DFT results

crystal; space group; system; functional; theoretical energy gap [eV]
Nb5Cr2; R-3m, no. 166; in the Nb5Mo2 lattice; r2SCAN; 0.00
CsNa2Sb; R3m, no. 160; -; HSE12s; 0.62
Mo3Pt5; Cmmm, no. 65; -; HSE06; 0.00
InGeP; P6_3mc, no. 186; in the NaGeP lattice; HSE06; 0.00